Simulation summary

When a Si atom (bonded to 3 Cl, and to Ta of the surface) of intact adsorbed Si2Cl6 on distorted, bare (100) slab of cubic TaN (adsorbed at an areal density of 0.65/nm²) is calculated with RPBE ΔSCF on r²SCAN+rVV10 geometries (remark: its lab check passed, but had no case like this; the thin slab distorts; the surface is metastable, as it has a lower form; partly dissociated, with a bond stretched by over 18%; the slab is probably too thin, so it may be 0.4 eV off), the core-level Si 2p3/2 binding energy (from the Fermi level, calibrated to one measured line) is 101.90 eV.